Calculated properties

crystal	case	functional	remark	result
CaF2-type PtGa2	(110) top surface, current in that plane and perpendicular to [1-10], single crystal with fully diffuse surfaces	r²SCAN + a Boltzmann size-effect model	not checked against measurements; its bulk resistivity comes from a calculation that missed its lab check	electrical resistivity as a 5 nm thin film at 295 K 17.6 μΩ-cm; electrical resistivity as a 10 nm thin film at 295 K 14.4 μΩ-cm; electrical resistivity as a 20 nm thin film at 295 K 12.6 μΩ-cm
antipolar HfO2, orthorhombic, SG 61 (Pbca)	clamped to the polar phase's (111) plane at +2% biaxial strain, in its own lowest orientation	r²SCAN+rVV10	not checked against measurements	smallest pseudocubic lattice constant 5.046 Å; intermediate pseudocubic lattice constant 5.085 Å; max(a_pc, b_pc, c_pc) 5.266 Å
pseudomorphically strained In0.5Ga0.5As layer on InP(001)	interface 2	TASK	the alloy is an ordered stand-in; the same calculation in HSE06 missed its lab check	valence band offset (VBM of In0.5Ga0.5As less that of InP) 0.47 eV
bare W(110)	reaction Mo(PhEt)2 → C16H19Mo* + H* (by C-H scission; Mo(PhEt)2 = bis(ethylbenzene)molybdenum) at a full inhibitor layer of butylphosphonic acid (bound by BuPO3H2 → PC4H10O3* + ½ H2; 5.4 per nm²), less one molecule per cell,, 1.48 nm² cell, gas at 10 Pa	transition-state theory on optB88-vdW//r²SCAN+rVV10	not checked against measurements; an unconfirmed saddle; assumes that the H is carried off; the reference layer relaxed to a lower form; with estimated vibrations	log10(r_net / s⁻¹) per site at 150 °C, competing reactions neglected -18.9; log10(r_net / s⁻¹) per site at 250 °C, competing reactions neglected -15.9; log10(r_net / s⁻¹) per site at 350 °C, competing reactions neglected -13.8